DFT results

Calculations on Ir_4 on fully CH3-terminated Si(111) (one CH3 on each top Si atom) (most stable cluster geometry obtained, surface reaction not included) with HSE06+D3(BJ)//r2SCAN+rVV10 (remark: the same calculation in r2SCAN+rVV10 missed its lab check; may include a change of the surface itself; an atom lies within the surface; includes the cost of raising sunken adatoms to the surface; rests on an intact structure that is metastable against reacting with the surface) yield an island binding energy per atom with respect to well-separated adatoms (> 0 if bound) of -2.20 eV. With r2SCAN-D4/SMD//B3LYP-D4, we obtain for the aqueous cleavage of the In-O bond of In(OH)2(H2O)-OZn(OH)(H2O)2 (a cluster model of an oxide of In, Ga, Zn or Sn, such as IGZO or ITO) by water (+3 explicit H2O, pure H2O, hydrolysis) (remark: this method missed its lab check; includes the metal's uptake of water; the metal may hold too few waters; forms with a further bridge, which can be much lower, were left out) a Gibbs free energy of activation for In–O bond cleavage at 25 °C relative to the separated reactants of 4.1 kJ/mol and a Gibbs free energy of the product complex relative to the separated reactants at 25 °C of -15.4 kJ/mol. Calculations on the reaction CH3* + H* → CH4(g) (recombinative desorption) at two top atoms that face each other across a trough (Ga-CH3 and As-H) on otherwise clean GaAs(110) (1.35 nm² cell) with RPBE//r2SCAN+rVV10 (remark: r2SCAN+rVV10 missed its lab check on barriers) yield an activation energy barrier (Ea) of 1.17 eV and a barrier for the back reaction of the adsorbed products of 2.11 eV. Calculations on an O atom (bonded to 1 Ga and 2 Zn at 1.80 to 1.98 Å) in a-GaZnO (Ga:Zn = 1:5) (pristine, quenched model 3) with DFT-r2SCAN (remark: such values missed their lab check; a learned potential made the glass) yield an oxygen-17 quadrupolar coupling C_Q of 4.84 MHz and a quadrupolar asymmetry parameter ηQ of 0.58. Calculations on a suspended (100)-oriented film, 1.28 nm in thickness, of NiSi (Pnma) (20-atomic-layer slab, Si-terminated on both sides, unrelaxed spacing of 0.87 Å to the subsurface Ni layer, ordered N adlayer of 5.4 atoms/nm² on the top surface) with PBEsol on rescaled r2SCAN geometries (remark: not checked against measurements; partly reconstructed from the ideal cut) yield a surface binding energy per adsorbed N atom with respect to ½ N2 (negative if favourable, not ZPE-corrected) of -0.27 eV. With DFT-r2SCAN, we obtain for one impact of a neutral 25 eV Cl atom on β-Si3N4(0001) (clean, reconstructed surface) (0 K slab, normal-incidence trajectory whose line lies 1.78 Å from N 0.8 Å under the top and 0.46 Å from Si 1.9 Å under the top) (remark: not checked against measurements; one trajectory, not a mean) an energy of the relaxed slab containing the Cl, plus the ejecta at rest, minus that of the untouched slab and the free projectile of -1.70 eV. Calculations on a Ga atom (neighbours O at 1.81, 1.82, 1.88 and 1.90 Å; nearest metal Zn at 2.78 Å; 4.67 Å from the defect) at an O vacancy holding one H (charge 0; as H on metal; the missing O was bonded to 2 Ga and 1 Zn; nearest metals Zn at 1.7 Å, Ga at 2.1 Å, Ga at 2.1 Å, Ga at 3.4 Å and Zn at 3.4 Å) in a-GaZnO (Ga:Zn = 1:2) with LAK on r2SCAN geometries (remark: a learned potential made the glass; it may ionize in a larger cell; this form is never the stable one in HSE06) yield a s-orbital spin population in the atom's PAW sphere of 0.002 electrons, a spin-up minus spin-down p occupancy of the atom's PAW sphere of 0.002 electrons and a d-orbital spin population in the atom's PAW sphere of 0.001 electrons. Calculations on one extra Ni atom in amorphous SiC:H containing 42% H (defect charge -1, EF at mid-gap, mean over cells (lowest-energy site in each)) with DD-PBE0 on r2SCAN geometries (remark: not checked against measurements; the glass is a bond-switching model) yield a solution energy relative to a free Ni atom of -1.84 eV.